compound  symmetry  system  theory  result
Si2C  I41/amd  -  DFT (r2SCAN)  cell length a 3.312 angstrom; lattice parameter c 14.33 angstrom; ρ_calc 2.882 g/cm^3; average nearest-neighbor distance 1.942 angstrom; shortest interatomic distance 1.942 angstrom
CrB-type NiB  -  phosphorus atom occupying a boron lattice site (P_B), 1 of 12 replaced  r2SCAN+rVV10  energy of substitution 1.56 eV
SnY3Te2  C2/m  -  DFT (r2SCAN)  cell length a 7.582 angstrom; b-axis length 13.20 angstrom; lattice parameter c 4.396 angstrom
Mg3Y2Lu2Co2  P2/m  -  DFT (r2SCAN)  mean separation ⟨d⟩ between yttrium and its 2 closest neighbors 2.657 angstrom; mean separation ⟨d⟩ between lutetium and its 2 closest neighbors 2.764 angstrom